Simulation summary

## cubic Rh [Fm-3m], free-standing (110) nanofilm (thickness 1.35 nm), 10 atomic layers, 300 K, current along [001]
r2SCAN meta-GGA results
remark: not checked against measurements; magnetic here, unlike the bulk, perhaps spuriously; functionals differ widely on its moments
ballistic conductance per width: 20.3 G₀/nm
ballistic conductance per cross-sectional area: 1.17 ×10¹⁵ S/m²
ratio to the bulk's ballistic conductance per area: 0.492
ratio to the bulk's conductivity (at the same constant relaxation time): 0.270
share of the ballistic conductance in the better-conducting spin channel: 50 %

## SiF2 on an amorphous HfO2 film surface with [OH] = 6.7 nm⁻², coverage 0.84 per nm², intact
RPBE-D3//r2SCAN+rVV10 results
remark: not checked against measurements; one small patch, and a learned potential made the glass
adsorption energy (negative if bound): -0.96 eV

## OH-terminated α-cristobalite SiO2(101) bearing 4.9 single Si–OH groups per square nanometer, C atom (in a molecule with no bond to the surface; bonded to 2 H and 2 C; one of 2 alike) of intact adsorbed (benzene)(1,3-cyclohexadiene)ruthenium, coverage 0.61 per nm²
r2SCAN ΔSCF on r2SCAN+rVV10 geometries results
remark: its lab check passed, but had no case like this
core-level C 1s binding energy (from the vacuum level of the adsorbate-free surface, calibrated to one measured line): 289.99 eV

## one Sr atom on free-standing graphene with a divacancy
RPBE on r2SCAN+rVV10 geometries results
remark: the same calculation in r2SCAN+rVV10 missed its lab check
binding energy (at its deepest site, against the free atom, positive if bound): 2.25 eV
energy relative to the free atom (at the transition state for passing through): 2.52 eV
energy relative to an adatom on the pristine sheet (at its deepest site): -1.89 eV
energy relative to an adatom on the pristine sheet (at the transition state for passing through): 2.89 eV

## the reaction Al(N(CH3)2)* → Al* + N(CH3)2* on Al-terminated γ-TiAl(110)
RPBE//rev-vdW-DF2 results
remark: this method puts whole depositions too far uphill
reaction energy (each species adsorbed separately): 0.53 eV

## reaction cod* + O* → cyclo[CCH2CH2CHCHCH2CH2CH]* + OH* on Ir(111), cod: 1,5-cyclooctadiene
RPBE//rev-vdW-DF2 results
activation barrier from the separately adsorbed reactants: 1.02 eV

## amorphous Ga-Zn-O with Ga:Zn = 5:1, Ga atom (neighbours O at 1.83, 1.85, 1.88 and 2.03 Å; nearest metal Ga at 3.01 Å; 2.77 Å from the defect) at an O vacancy (charge +2; the missing O was bonded to 3 Ga and 1 Zn; nearest metals Ga at 2.1 Å, Ga at 2.3 Å, Ga at 2.8 Å, Zn at 2.9 Å and Ga at 3.1 Å)
LAK on r2SCAN geometries results
remark: such values missed their lab check; a learned potential made the glass; includes a lasting rearrangement of the glass
quadrupole coupling C_Q of ⁷¹Ga: 30.3 MHz
field-gradient asymmetry η: 0.24

## Si, N_i-Sn_Si associate, charge 0, spin 1/2, about Cs symmetry, nucleus: N with 3 Si at 1.73 to 1.76 Å, part of the defect, 1.73 Å from the atom with the most spin
r2SCAN on HSE06 geometries results
remark: sensitive to the k-mesh; in a test radical the isotropic part was over 25% off the all-electron value
isotropic ¹⁴N hyperfine coupling a: 2.08 MHz
axial ¹⁴N hyperfine coupling b (A∥ = a + 2b): 0.50 MHz

## amorphous mixed oxide of indium, gallium and zinc in the atomic proportions 2:1:1, O atom (bonded to 1 In and 2 Ga; 2.87 Å from the defect) at an O vacancy (charge 0; the missing O was bonded to 1 In, 1 Ga and 1 Zn; nearest metals Ga at 1.5 Å, In at 1.7 Å, Zn at 2.0 Å, Ga at 3.1 Å and Zn at 3.5 Å)
LAK on r2SCAN geometries results
remark: such values missed their lab check; a learned potential made the glass
quadrupole coupling C_Q of ¹⁷O: 5.32 MHz

## [WO(HO2)(O2)2(H2O)]⁻(aq), distorted pentagonal bipyramidal, singlet, ligand bound by 5 O, protonated at O; ligand, in any protonation state: peroxide
ωB97M-V/SMD//B3LYP-D4 with no outer waters results
remark: a structure keeps a stray imaginary mode
HOMO energy: -9.607 eV
LUMO energy (may be a diffuse state): 0.929 eV
continuum solvation energy: -301.9 kJ/mol
dipole moment (about the center of mass): 7.79 D

## gas-phase ion-pair formation e⁻ + Hf(MeCp)(NMe2)2 → Hf(NMe2)2⁺ + MeCp⁻ + e⁻
ωB97M-V//ωB97X-D3(BJ) results
remark: not checked against measurements
thermochemical threshold energy at 0 K: 8.39 eV

## HCl/Ge(100) at a coverage of 3.1 HCl per nm², starting from the clean p(2×2) buckled-dimer surface, 1.28 nm² cell
r2SCAN+rVV10 results
mean Bader charge (added H bonded to 1 Ge): -0.26 e
mean H-Ge bond length (added H bonded to 1 Ge): 1.530 Å